crystal & symmetry & functional & result \\
\hline
F$_{4}$KOV & P2$_{1}$/c & r2SCAN & first-order pressure coefficient of the electronic gap -51.8 meV/GPa; computed derivative of the band gap with respect to ln V 1.06 eV; computed derivative of the smallest direct gap with respect to ln V 1.08 eV; incompressibility K 20.5 GPa \\
C$_{13}$H$_{22}$B$_{2}$N$_{2}$Zn & P-1 & r2SCAN+rVV10 & first-order pressure coefficient of the electronic gap -175 meV/GPa; computed derivative of the band gap with respect to ln V 1.86 eV; computed derivative of the smallest direct gap with respect to ln V 1.23 eV; incompressibility K 10.6 GPa \\
Ag2NiTi2S6 & P-31m & r2SCAN & first-order pressure coefficient of the electronic gap -35.5 meV/GPa; computed derivative of the band gap with respect to ln V 2.43 eV; computed derivative of the smallest direct gap with respect to ln V 2.04 eV; logarithmic derivative of the magnetic moment with respect to volume 0.04; incompressibility K 68.4 GPa \\
(NH4)3Ta2(NH)3Cl7 & Cmcm & r2SCAN+rVV10 & first-order pressure coefficient of the electronic gap 27.1 meV/GPa; computed derivative of the band gap with respect to ln V -0.52 eV; computed derivative of the smallest direct gap with respect to ln V -0.66 eV; incompressibility K 19.3 GPa \\
half-Heusler CoSnV & F-43m & r2SCAN & first-order pressure coefficient of the electronic gap 3.8 meV/GPa; computed derivative of the band gap with respect to ln V -0.63 eV; computed derivative of the smallest direct gap with respect to ln V -1.49 eV; incompressibility K 163 GPa \\
CaO$_{8}$P$_{2}$Si & C2/m & r2SCAN & first-order pressure coefficient of the electronic gap 69.0 meV/GPa; computed derivative of the band gap with respect to ln V -6.08 eV; computed derivative of the smallest direct gap with respect to ln V -6.46 eV; incompressibility K 88.2 GPa \\
Bi4GeTe7 & P-3m1 & r2SCAN+rVV10 & first-order pressure coefficient of the electronic gap -138 meV/GPa; computed derivative of the band gap with respect to ln V 4.05 eV; computed derivative of the smallest direct gap with respect to ln V 4.05 eV; incompressibility K 29.4 GPa \\
K$_{2}$Rb$_{2}$Sb$_{2}$Zn & R-3m & r2SCAN+rVV10 & first-order pressure coefficient of the electronic gap 183 meV/GPa; computed derivative of the band gap with respect to ln V -2.47 eV; computed derivative of the smallest direct gap with respect to ln V -2.58 eV; incompressibility K 13.5 GPa \\
CdMgS$_{2}$ & R3m & r2SCAN & first-order pressure coefficient of the electronic gap 49.4 meV/GPa; computed derivative of the band gap with respect to ln V -2.96 eV; computed derivative of the smallest direct gap with respect to ln V -2.96 eV; incompressibility K 59.8 GPa \\
BaF$_{4}$Fe & Cmc2$_{1}$ & r2SCAN+U & first-order pressure coefficient of the electronic gap 35.0 meV/GPa; computed derivative of the band gap with respect to ln V -1.94 eV; computed derivative of the smallest direct gap with respect to ln V -2.02 eV; logarithmic derivative of the magnetic moment with respect to volume 0.02; incompressibility K 55.4 GPa \\
PbCuF6 & P-1 & r2SCAN & first-order pressure coefficient of the electronic gap 44.3 meV/GPa; computed derivative of the band gap with respect to ln V -0.94 eV; computed derivative of the smallest direct gap with respect to ln V -0.78 eV; logarithmic derivative of the magnetic moment with respect to volume 0.02; incompressibility K 21.3 GPa \\
Ag$_{2}$F$_{4}$Sr & C2/m & r2SCAN & first-order pressure coefficient of the electronic gap -66.1 meV/GPa; computed derivative of the band gap with respect to ln V 0.86 eV; computed derivative of the smallest direct gap with respect to ln V 1.12 eV; incompressibility K 13.0 GPa \\